Formula; Symmetry; Case; Method; Result
SrLaFe2O6; P4/mmm, tetragonal; FM; PBEsol; "electronic density of states near the Fermi level (within about 0.2 eV) 0.311 states/eV per atom; spin polarization around the Fermi energy -48.30 %; max. atomic spin moment ms 2.675 μ_B"
zinc-blende Si0.5Ge0.5; -; -; GFN1-xTB (tight binding); average volume per atom 23.1 Å^3/atom
Na2Mn2PAs; P4mm, tetragonal; alternating spin-up and spin-down (110) planes; AM05; total magnetic moment per atom 0.00 μ_B/atom
SrMg3; P63/mmc, hexagonal; +1.5% (0001) biaxial strain; r²SCAN; "electronic density of states near the Fermi level (within about 0.2 eV) 0.637 states/eV per atom; ⟨σ∥⟩ (tension positive) 0.597 GPa"